Compound; Case; Theory; Remark; Result
Cl/Si(100)-(2×1) with Cl-Si-Si-Cl dimers; etch step (*Si)2(*SiCl)SiCl + NH3(g) → (*Si)2(*SiCl)Si(NH2) + HCl(g) (NH3 replacing Cl), cell area 1.18 nm²; RPBE//r²SCAN+rVV10; "r2SCAN+rVV10 missed its lab check on barriers; a higher saddle may lie on the way; the saddle covers only a later part of the step"; "forward barrier from the starting geometry of the path 0.33 eV; TS energy relative to isolated reactants 0.97 eV; effective activation energy Ea,eff (largest rise from any state to any subsequent state, desorption included) 0.97 eV"
α-cristobalite SiO2(101) with 4.9 single silanols per nm²; "etch step (*O)2SnF2 + HF(g) → (*O)SnF3···*OH (HF adding across the Sn-O back bond; once the site has reacted with 1 HF; Sn in place of the reacting Si atom; the site also has a dative bond to *OH), 1.63 nm² cell"; HSE06-D3(BJ)//r²SCAN+rVV10; r2SCAN+rVV10 missed its lab check on barriers; "E_act (adsorbed reactants → TS) 0.30 eV; TS energy relative to isolated reactants -0.22 eV; Ea (reverse) 0.40 eV"
β-Si₃N₄ (0001) surface with NH₂ and NH densities of 6.0 and 6.0 nm⁻², respectively; reaction N-H* + SiMe3Cl → N-SiMe3* + HCl (first ligand exchange), 1.50 nm² supercell; rev-vdW-DF2//r²SCAN+rVV10; r2SCAN+rVV10 missed its lab check on barriers; "barrier height referenced to the adsorbed state 1.04 eV; ETS relative to separated reactants 0.64 eV; Ea,rev (from an intermediate) 0.53 eV; Ea,overall incl. desorption (largest energy increase from any state to a later one) 1.04 eV"
Si(110) surface with all other surface sites capped by H; reaction Si2H6(g) → Si2H5* + H* (dissociative adsorption) at two bonded surface atoms (bare Ge and bare Ge), 1.25 nm² supercell; HSE06-D3(BJ)//r²SCAN+rVV10; r2SCAN+rVV10 missed its lab check on barriers; "barrier height referenced to the adsorbed state 0.65 eV; ETS relative to separated reactants 0.07 eV; energy barrier of the reverse step 2.05 eV; Ea,overall (largest energy increase from any state to a later one) 0.65 eV"